Calculated properties

Within r2SCAN+rVV10, a surface Ti atom (bonded to 5 N, and to F of the adsorbate; 0.1 Å above the adsorbate-free surface's top heavy atom) beside reacted CF (split into C (on N and Ti) and F (on Ti)) on clean (100)-oriented TiN surface (coverage = 0.86/nm2) (remark: other products may be lower) is found to have a minimum bond distance r<sub>min</sub>(Ti–N) of 2.12 Å, a max. Ti-N bond distance of 2.27 Å and a surface–adsorbate Ti–F bond length of 1.81 Å.